Calculated properties

| Formula | Space group | Functional | Result |
|---|---|---|---|
| NiPSe | Pmn21 | r²SCAN | principal EFG component Vzz at the P site 7.72 ×10²¹ V/m²; P quadrupolar asymmetry parameter ηQ 0.14; principal EFG component Vzz at the Ni site 2.36 ×10²¹ V/m²; Ni quadrupolar asymmetry parameter ηQ 0.23; Ni NQCC (absolute value) 9.24 MHz; max. NQR freq. (Ni) 4.66 MHz |
| KAc4F13 | I-4 | r²SCAN | principal EFG component Vzz at the K site -1.28 ×10²¹ V/m²; K quadrupolar asymmetry parameter ηQ 0.00; K NQCC (absolute value) 1.87 MHz; max. NQR freq. (K) 0.934 MHz; principal EFG component Vzz at the Ac site 20.5 ×10²¹ V/m²; Ac quadrupolar asymmetry parameter ηQ 0.97 |
| YMg | P4/nmm | r²SCAN | principal EFG component Vzz at the Y site -2.66 ×10²¹ V/m²; Y quadrupolar asymmetry parameter ηQ 0.18; principal EFG component Vzz at the Mg site -0.33 ×10²¹ V/m²; Mg quadrupolar asymmetry parameter ηQ 0.05; Mg NQCC (absolute value) 1.57 MHz; max. NQR freq. (Mg) 0.472 MHz |
| Ca2PbNpO6 | R3 | r2SCAN+U | principal EFG component Vzz at the Pb site 9.43 ×10²¹ V/m²; Pb quadrupolar asymmetry parameter ηQ 0.00 |
| Sb2C4O5F12 | C2/c | r2SCAN+rVV10 | principal EFG component Vzz at the Sb site -12.2 ×10²¹ V/m²; Sb quadrupolar asymmetry parameter ηQ 0.34; Sb NQCC (absolute value) 160 MHz; max. NQR freq. (Sb) 47.1 MHz |
| C12H10Cl2N2O4Pd | P-1 | r2SCAN+rVV10 | principal EFG component Vzz at the N site -4.76 ×10²¹ V/m²; N quadrupolar asymmetry parameter ηQ 0.28; N NQCC (absolute value) 2.35 MHz; max. NQR freq. (N) 1.93 MHz; principal EFG component Vzz at the Cl site 18.2 ×10²¹ V/m²; Cl quadrupolar asymmetry parameter ηQ 0.06 |
| EuAl2Se4 | Cccm | r2SCAN+rVV10 | principal EFG component Vzz at the Eu site 5.94 ×10²¹ V/m²; Eu quadrupolar asymmetry parameter ηQ 0.49; Eu NQCC (absolute value) 130 MHz; max. NQR freq. (Eu) 37.3 MHz; principal EFG component Vzz at the Al site -0.88 ×10²¹ V/m²; Al quadrupolar asymmetry parameter ηQ 0.32 |
| Y3AgAl3Ge2 | P-62m | r²SCAN | principal EFG component Vzz at the Y site 1.76 ×10²¹ V/m²; Y quadrupolar asymmetry parameter ηQ 0.29; principal EFG component Vzz at the Ag site -4.27 ×10²¹ V/m²; Ag quadrupolar asymmetry parameter ηQ 0.00; principal EFG component Vzz at the Al site -0.94 ×10²¹ V/m²; Al quadrupolar asymmetry parameter ηQ 0.71 |
| Ba2MgAg6In | C2/m | r²SCAN | principal EFG component Vzz at the Ba site -3.81 ×10²¹ V/m²; Ba quadrupolar asymmetry parameter ηQ 0.98; Ba NQCC (absolute value) 21.8 MHz; max. NQR freq. (Ba) 12.5 MHz; principal EFG component Vzz at the Mg site -2.09 ×10²¹ V/m²; Mg quadrupolar asymmetry parameter ηQ 0.26 |
| CaLaPdZn | Amm2 | r²SCAN | principal EFG component Vzz at the Ca site 0.71 ×10²¹ V/m²; Ca quadrupolar asymmetry parameter ηQ 0.14; Ca NQCC (absolute value) 0.705 MHz; max. NQR freq. (Ca) 0.151 MHz; principal EFG component Vzz at the La site -3.04 ×10²¹ V/m²; La quadrupolar asymmetry parameter ηQ 0.80 |
| AgCuTiTe3 | C2/m | r2SCAN+rVV10 | principal EFG component Vzz at the Ag site 3.20 ×10²¹ V/m²; Ag quadrupolar asymmetry parameter ηQ 0.63; principal EFG component Vzz at the Cu site 2.61 ×10²¹ V/m²; Cu quadrupolar asymmetry parameter ηQ 0.67; Cu NQCC (absolute value) 13.9 MHz; max. NQR freq. (Cu) 7.46 MHz |
| HgGe2S2 | R-3m | r2SCAN+rVV10 | principal EFG component Vzz at the Ge site -6.58 ×10²¹ V/m²; Ge quadrupolar asymmetry parameter ηQ 0.00; Ge NQCC (absolute value) 31.2 MHz; max. NQR freq. (Ge) 5.20 MHz; principal EFG component Vzz at the S site -4.96 ×10²¹ V/m²; S quadrupolar asymmetry parameter ηQ 0.00 |
| CrCmOS2 | C2/m | r²SCAN | principal EFG component Vzz at the O site 3.26 ×10²¹ V/m²; O quadrupolar asymmetry parameter ηQ 0.18; O NQCC (absolute value) 2.02 MHz; max. NQR freq. (O) 0.601 MHz |
| Y4GeAs3 | Pm-3m | r²SCAN | principal EFG component Vzz at the Ge site 0.00 ×10²¹ V/m²; principal EFG component Vzz at the As site -1.52 ×10²¹ V/m²; As quadrupolar asymmetry parameter ηQ 0.00; As NQCC (absolute value) 11.4 MHz; max. NQR freq. (As) 5.72 MHz |
| FePuF6 | P-1 | r2SCAN+U | principal EFG component Vzz at the Fe site 5.42 ×10²¹ V/m²; Fe quadrupolar asymmetry parameter ηQ 0.55 |
| TaV5C6 | C2/m | r²SCAN | principal EFG component Vzz at the Ta site -1.34 ×10²¹ V/m²; Ta quadrupolar asymmetry parameter ηQ 0.23; Ta NQCC (absolute value) 103 MHz; max. NQR freq. (Ta) 21.9 MHz |
| YRhGa6 | P4/mmm | r²SCAN | principal EFG component Vzz at the Y site 5.36 ×10²¹ V/m²; Y quadrupolar asymmetry parameter ηQ 0.00; principal EFG component Vzz at the Rh site 1.27 ×10²¹ V/m²; Rh quadrupolar asymmetry parameter ηQ 0.00 |
| Na5BaCl7 | Cmcm | r2SCAN+rVV10 | principal EFG component Vzz at the Ba site 4.45 ×10²¹ V/m²; Ba quadrupolar asymmetry parameter ηQ 0.36; Ba NQCC (absolute value) 25.4 MHz; max. NQR freq. (Ba) 13.0 MHz |
| YAgCr2O8 | I-4m2 | r²SCAN | principal EFG component Vzz at the Ag site 0.27 ×10²¹ V/m²; Ag quadrupolar asymmetry parameter ηQ 0.00; principal EFG component Vzz at the Y site 2.46 ×10²¹ V/m²; Y quadrupolar asymmetry parameter ηQ 0.00 |
| C6H6CdCl2N4 | P2_1/c | r2SCAN+rVV10 | principal EFG component Vzz at the Cd site 7.20 ×10²¹ V/m²; Cd quadrupolar asymmetry parameter ηQ 0.77 |
| Hf4Ti2Ga3C3 | C2/c | r²SCAN | principal EFG component Vzz at the Ti site 1.68 ×10²¹ V/m²; Ti quadrupolar asymmetry parameter ηQ 0.12; Ti NQCC (absolute value) 10.0 MHz; max. NQR freq. (Ti) 2.14 MHz |
| TlSrZnBr5 | C2/c | r2SCAN+rVV10 | principal EFG component Vzz at the Tl site 14.3 ×10²¹ V/m²; Tl quadrupolar asymmetry parameter ηQ 0.49; principal EFG component Vzz at the Sr site -5.62 ×10²¹ V/m²; Sr quadrupolar asymmetry parameter ηQ 0.15; Sr NQCC (absolute value) 41.4 MHz; max. NQR freq. (Sr) 6.89 MHz |
| CaSbO2Cl | Cmcm | r²SCAN | principal EFG component Vzz at the Ca site 1.54 ×10²¹ V/m²; Ca quadrupolar asymmetry parameter ηQ 0.17; Ca NQCC (absolute value) 1.52 MHz; max. NQR freq. (Ca) 0.324 MHz; principal EFG component Vzz at the Sb site -30.2 ×10²¹ V/m²; Sb quadrupolar asymmetry parameter ηQ 0.17 |
| Sc3CrPd12 | P4/mmm | r²SCAN | principal EFG component Vzz at the Cr site -0.55 ×10²¹ V/m²; Cr quadrupolar asymmetry parameter ηQ 0.00; Cr NQCC (absolute value) 2.00 MHz; max. NQR freq. (Cr) 0.999 MHz |
| Rb2BaCdAs2 | Pmc2_1 | r2SCAN+rVV10 | principal EFG component Vzz at the Ba site 7.31 ×10²¹ V/m²; Ba quadrupolar asymmetry parameter ηQ 0.21; Ba NQCC (absolute value) 41.7 MHz; max. NQR freq. (Ba) 21.0 MHz; principal EFG component Vzz at the Cd site -5.03 ×10²¹ V/m²; Cd quadrupolar asymmetry parameter ηQ 0.80 |
| MoNi2Pt5 | Pbam | r²SCAN | principal EFG component Vzz at the Mo site 3.73 ×10²¹ V/m²; Mo quadrupolar asymmetry parameter ηQ 0.56; Mo NQCC (absolute value) 1.98 MHz; max. NQR freq. (Mo) 0.565 MHz; principal EFG component Vzz at the Ni site 1.72 ×10²¹ V/m²; Ni quadrupolar asymmetry parameter ηQ 0.82 |
| Ti3C2 MXene | P63/mmc | r²SCAN | principal EFG component Vzz at the C site 0.40 ×10²¹ V/m²; C quadrupolar asymmetry parameter ηQ 0.00 |
| La2Ni3ZnAs4 | P-4m2 | r²SCAN | principal EFG component Vzz at the La site -1.91 ×10²¹ V/m²; La quadrupolar asymmetry parameter ηQ 0.12; La NQCC (absolute value) 9.52 MHz; max. NQR freq. (La) 2.04 MHz; principal EFG component Vzz at the Zn site -0.78 ×10²¹ V/m²; Zn quadrupolar asymmetry parameter ηQ 0.00 |
| TlSrSeI | R3m | r2SCAN+rVV10 | principal EFG component Vzz at the Tl site -4.15 ×10²¹ V/m²; Tl quadrupolar asymmetry parameter ηQ 0.00; principal EFG component Vzz at the Sr site 0.80 ×10²¹ V/m²; Sr quadrupolar asymmetry parameter ηQ 0.00; Sr NQCC (absolute value) 5.89 MHz; max. NQR freq. (Sr) 0.981 MHz |
| Sc2AgIn | P4/mmm | r²SCAN | principal EFG component Vzz at the Sc site 0.10 ×10²¹ V/m²; Sc quadrupolar asymmetry parameter ηQ 0.00; Sc NQCC (absolute value) 0.512 MHz; max. NQR freq. (Sc) 0.110 MHz; principal EFG component Vzz at the Ag site 3.79 ×10²¹ V/m²; Ag quadrupolar asymmetry parameter ηQ 0.00 |
| TaNbW | C2/m | r²SCAN | principal EFG component Vzz at the Ta site 2.66 ×10²¹ V/m²; Ta quadrupolar asymmetry parameter ηQ 0.16; Ta NQCC (absolute value) 204 MHz; max. NQR freq. (Ta) 43.5 MHz; principal EFG component Vzz at the Nb site -1.38 ×10²¹ V/m²; Nb quadrupolar asymmetry parameter ηQ 0.21 |
| lithium perchlorate | Pnma | r²SCAN | principal EFG component Vzz at the Li site 0.098 ×10²¹ V/m²; Li quadrupolar asymmetry parameter ηQ 0.66; Li NQCC (absolute value) 0.095 MHz; max. NQR freq. (Li) 0.051 MHz; principal EFG component Vzz at the Cl site -0.84 ×10²¹ V/m²; Cl quadrupolar asymmetry parameter ηQ 0.45 |